Simulation summary

According to DFT (r2SCAN), an O atom (neighbours Ga at 1.81 Å (which has 4 O), Zn at 1.92 Å (4 O), Zn at 2.04 Å (5 O); 2.57 Å from the defect) at interstitial H (charge 0; as H on metal; nearest metals Zn at 1.7 Å, In at 2.2 Å, Ga at 2.7 Å, Ga at 3.1 Å and Ga at 3.2 Å) in a-InGaZnO4 (remark: a learned potential made the glass; the structure isn't a minimum in HSE06; this form is never the stable one in HSE06) has a ¹⁷O isotropic hyperfine coupling constant of -15.4 MHz, a smallest-magnitude principal component of the oxygen-17 hyperfine interaction of 7.6 MHz, a principal value of A(¹⁷O) with the second-largest magnitude of 7.8 MHz and a largest-magnitude principal component of the oxygen-17 hyperfine interaction of -61.7 MHz.